{"compound": "monoclinic HfTiGa2As2(100) surface", "space_group": "C2", "system": "6.7 Å film", "method": "GGA-PBE", "work function [eV]": 4.27}
{"compound": "HfZrSn2S8", "space_group": "Pm", "system": "sheet, 2 layers", "method": "LDA", "ionization potential [eV]": 6.74}